Calculated properties

formula & symmetry & case & functional & remark & result & observed \\
\hline
B$_2$AsP & P-4m2 & - & DFT (PBEsol) & - & strong-absorption edge at α = 10 × 10⁴ cm⁻¹ 3.391 eV; spectral reflectance at 589 nm 29.69 %; index of refraction at 589 nm 3.394; extinction coefficient k at 589 nm 0.029; index of refraction at 193 nm 2.355; extinction coefficient k at 193 nm 3.671 & - \\
(110)-oriented NiY$_2$F$_8$ surface & C2/m & 11.0 Å slab & DFT (r2SCAN) & - & valence band maximum below the vacuum level 5.57 eV & - \\
(100)-oriented ZnCo$_2$V$_2$ surface & P4/mbm & 10.1 Å slab & MACE-MPA-0 (machine-learned potential) & - & surface energy σ 2.14 J/m2 & - \\
(110)-oriented Co$_5$Mn surface & P4/mmm & 3.4 Å slab & DFT (r2SCAN) & - & work function φ 4.41 eV & - \\
(010)-oriented PdTeSe surface & P2$_1$/m & 9.8 Å slab & DFT (PBEsol) & - & density of states N(E) averaged over approximately E$_F$ ± 0.2 eV 0.431 states/eV per atom & - \\
Ga$_5$MgO$_8$ & F-43m & - & PBEsol+D3(BJ) & - & density of states N(E) averaged over approximately E$_F$ ± 0.4 eV 0.084 states/eV per atom & - \\
RhRuCa$_2$O$_6$ & C2/m & - & DFT (PBEsol) & - & lowest optical phonon frequency at Γ (imaginary shown as negative) 86.90 cm-1 & - \\
Ta$_2$NaKO$_6$ & Fm-3m & - & HSE12+SOC & - & calculated largest gap near E$_F$ 3.985 eV; calculated E$_{LUMO}$ − E$_{HOMO}$ 3.985 eV & - \\
Ga$_6$InP$_7$ & P1 & neutral phosphorus monovacancy (site 3 of 4), periodic cell with 28 atoms & DFT (LDA) & doubtful & total spin magnetic moment of the cell 0.000 μ_B; highest spin magnetic moment among all atomic sites 0.000 μ_B & - \\
AgIn2PSe2 & I-4m2 & (100) surface, 4.2 Å film & DFT (r2SCAN) & - & valence band maximum below the vacuum level 4.71 eV & - \\
InCuSeS & Cc & - & r2SCAN+D3(BJ) & - & V/N 22.4 A^3/atom & - \\
Al$_2$ScB$_6$ & P6/mmm & - & hybrid DFT (HSE06) & - & density of states N(E) averaged over approximately E$_F$ ± 0.4 eV 0.136 states/eV per atom & - \\
Ga$_4$Zn$_3$AgLa$_2$ & P-4m2 & - & hybrid DFT (HSE06) & - & density of states N(E) averaged over approximately E$_F$ ± 0.4 eV 0.291 states/eV per atom & - \\
SnIn$_7$La$_4$Ca$_2$Sr$_2$ & Cm & short dopant–dopant distance & DFT (PBEsol) & - & density of states N(E) averaged over approximately E$_F$ ± 0.4 eV 0.681 states/eV per atom; pair binding energy (negative = bound) 0.059 eV & - \\
AgZn & Fd-3m & - & HSE12 & - & calculated bandgap 0.00 eV & AgZn (phase not stated): band gap = 0 eV (metallic, no gap) \\
(100)-oriented GaNiV$_4$ surface & Cmmm & 7.8 Å slab & HISS+SOC & doubtful: it includes the strain energy of another functional's geometry & surface energy σ 2.58 J/m2 & - \\
CdAl$_5$Fe & Ama2 & - & DFT (r2SCAN) & - & mean interatomic distance between cadmium and its 11 nearest neighbouring atoms 2.867 Å & - \\
Cr$_2$La$_2$CSi$_2$ & I4/mmm & - & hybrid DFT (HSE06) & - & V/N 18.6 A^3/atom & - \\
Ta$_2$NbTi$_2$C$_5$ & R-3m & hafnium on the titanium site, 1/8 substitution & DFT (r2SCAN) & - & density of states N(E) averaged over approximately E$_F$ ± 0.4 eV 0.280 states/eV per atom & - \\
Sr2OsH6 & Fm-3m & (110) surface, 8.0 Å film & GW (G0W0@r2SCAN) & - & calculated bandgap 3.09 eV & - \\
TiZr$_2$HfN$_4$ & P-6m2 & - & r2SCAN+SOC & - & density of states N(E) averaged over approximately E$_F$ ± 0.2 eV 0.285 states/eV per atom & - \\
Mg$_8$O$_2$AsS$_5$ & Cm & two widely spaced dopants & hybrid DFT (HSE06) & - & cell parameter a 12.36 Å; cell parameter along the b axis 15.54 Å; c-axis lattice parameter 8.979 Å; minimum distance between the two arsenic atoms 5.894 Å & - \\
FeMn$_2$B$_2$ & P4/mbm & - & PBEsol+SOC & - & density of states N(E) averaged over approximately E$_F$ ± 0.2 eV 0.801 states/eV per atom; highest spin magnetic moment among all atomic sites 1.571 μ_B; highest atom-resolved orbital moment m$_L$ in absolute value 0.033 μ_B & - \\
CuF$_3$ (copper(III) fluoride) & - & neutral copper monovacancy in a sheet, periodic cell with 32 atoms & DFT (r2SCAN) & doubtful: two programs disagree under PBEsol & total spin magnetic moment of the cell 11 μ_B; highest spin magnetic moment among all atomic sites 1.202 μ_B & - \\
Pb$_2$Ru$_2$YLaSi$_2$ & P-1 & - & DFT (r2SCAN) & - & V/N 21.7 A^3/atom & - \\
In$_2$Mg$_4$N & I4$_1$/amd & neutral nitrogen monovacancy, 28-atom host supercell, chemical potentials taken from the elemental phases & optB88-vdW & doubtful: it includes the strain energy of another functional's geometry & E$_{form}$ 2.58 eV & - \\
Ni4AgAl5 & P4/mmm & (110) surface, 4.1 Å film & r2SCAN+rVV10 & - & work function φ 4.81 eV & - \\
Al$_4$AsSb$_3$ & P3m1 & - & EV93 & - & effective mass of electrons 0.15 m_0 & - \\
CrPt7 & Fm-3m & Fe substituting for Pt (next to 12 Pt), 3.57% Fe & hybrid DFT (HSE06) & doubtful: the cells may be in different spin or electronic states, so their differences needn't come from the stated change & spin polarization P close to the Fermi level 0.55 %; total spin magnetic moment of the cell 29.07 μ_B & - \\
Zr$_2$HfSrN$_4$ & R3m & neutral strontium monovacancy, 32-atom host supercell, chemical potentials taken from the elemental phases & DFT (PBEsol) & - & E$_{form}$ 1.60 eV & - \\
Sr2SnI6 & C2/m & - & HSE06+D3 & - & V/N 46.1 A^3/atom & - \\
V$_2$TaN$_3$ & R32 & - & hybrid DFT (HSE06) & - & bulk modulus K 371 GPa & - \\